We ran r2SCAN on LiBa2Au (Amm2) and found that its net spin moment is 0.00 Bohr magnetons per atom.

We ran r²SCAN+rVV10 on SrCrO3 (P4/mmm) and found that its net spin moment is 0.00 Bohr magnetons per atom.